compound, symmetry, case, theory, remark, net moment [μB per atom]
AlCrTaC, -, "(10-10) slab, ~8 Å thick, indexed on the ordered crystal's axes, outermost Al replaced by Si", DFT-PBEsol, doubtful, 0.09
orthorhombic Co4LaSi, "Cmmm, orthorhombic", -, DFT (LDA), -, 0.47
orthorhombic RhGdSi, "Pnma, orthorhombic", -, HISS, -, 2.41
tetragonal Ir2V(001) surface, "I41/amd, tetragonal", t_film = 11.5 Å, DFT (LDA), -, 0.00
monoclinic MnAgBr3(010) surface, "C2/m, monoclinic", t_film = 12.2 Å, r2SCAN+rVV10, -, 1.00
In4Eu, -, "(110) slab, slab thickness of about 9 Å", DFT-PBEsol, -, 1.42
monoclinic Li3SbNi2O6(010) surface, "C2/m, monoclinic", t_film = 13.4 Å, mTASK, -, 0.33
CuO2Br, -, "(11-20) slab, ~9 Å thick, indexed on the ordered crystal's axes, outermost Cu replaced by Co", DFT-r2SCAN, -, 0.38
Co4Ga3Al, P4/mmm, "(110) surface, 4.0 Å film", DFT-PBEsol, -, 0.35
orthorhombic CeSI, "Pbca, orthorhombic", -, optPBE-vdW, -, 0.33
Ni2PdCo2, -, "(10-11) slab, ~9 Å thick, indexed on the ordered crystal's axes, outermost Pd replaced by Pt", DFT (LDA), -, 0.98
trigonal IrBaSbO6(11-20) surface, "P312, trigonal", t_film = 10.6 Å, DFT-PBEsol, -, 0.11
hexagonal Pt6MoCr, "P-6m2, hexagonal", -, optB88-vdW, -, 0.36
tetragonal CoUP2, "P4/nmm, tetragonal", -, DFT-r2SCAN, -, 0.59
tetragonal Al2NiPtCo2(110) surface, "P4mm, tetragonal", t_film = 7.9 Å, DFT-r2SCAN, -, 0.42
triclinic RuVO3, "P-1, triclinic", -, DFT-r2SCAN, -, 0.20
tetragonal Ni2HoGe2, "I4/mmm, tetragonal", -, MS-B86bl, not the ground state, 0.79
cubic Co3Si(311) surface, "Pm-3m, cubic", t_film = 10.4 Å, DFT-PBEsol, -, 0.40
VPd3, P63/mmc, "(0001) surface, 8.8 Å film", DFT-HSE06, "doubtful: the cells may be in different spin or electronic states, so their differences needn't come from the stated change", 0.49
Y2FeAl6, Fm-3m, -, DFT-HSE06, doubtful, 0.25
hexagonal MnCsBr3(10-10) surface, "P63/mmc, hexagonal", t_film = 13.1 Å, r2SCAN+rVV10, not the ground state, 1.00
HfSi2, -, "(0001) slab, thickness ≈ 11 Å, V substituted for the outermost Hf", DFT-r2SCAN, -, 0.22
trigonal Co4MoNb, "P-3m1, trigonal", -, LDA+SOC, doubtful, 0.00
orthorhombic VO2(010) surface, "Cmcm, orthorhombic", t_film = 10.4 Å, DFT-HSE06, -, 0.33
orthorhombic RuCo4Mn, "Amm2, orthorhombic", -, DFT-PBEsol, doubtful, 0.16
Nb3CrC4, Pm-3m, -, DFT-PBEsol, -, 0.23
rhombohedral AgNiPt2(11-20) surface, "R-3m, rhombohedral", t_film = 6.8 Å, DFT-PBEsol, -, 0.29
Cs2NaCrF6, Fm-3m, -, HSEsol, -, 0.30
Cr2GaC, R3m, "(11-20) surface, 5.6 Å film", DFT-PBEsol, -, 0.52
orthorhombic IrV2WO8(010) surface, "Imm2, orthorhombic", t_film = 9.9 Å, EV93, -, 0.19
tetragonal CoRuZrSc(110) surface, "P4mm, tetragonal", t_film = 4.5 Å, DFT-HSE06, -, 0.51
Sr2FeTaO6, P21/c, -, DFT-HSE06, not the ground state, 0.50